Calculated properties

formula & system & functional & remark & net Si GPC at 100 °C [atoms/nm²] & net Zr GPC at 100 °C [atoms/nm²] & net Si GPC at 200 °C [atoms/nm²] & net Zr GPC at 200 °C [atoms/nm²] & net Si GPC at 300 °C [atoms/nm²] & net Zr GPC at 300 °C [atoms/nm²] \\
\hline
thermal ALD of ZrSi2 on Si-terminated ZrSi2(021) (axes c < a < b) from ZrCp2Cl2, then Si2Cl6, then H2 & doses: 10 Pa for 2 s then 100 Pa for 10 s then 100 Pa for 10 s, with 5 s purges & a mean-field microkinetic model on RPBE//rev-vdW-DF2 (worse than guessing on published processes) & this model missed its lab check; the model has no sink for the precursor's carbon, so any that stays limits growth; some by-products' volatility is assumed; no growth of ZrSi2; that may be false, as this functional puts deposition too far uphill & 0.00 & 0.00 & 0.00 & 0.00 & 0.00 & 0.00 \\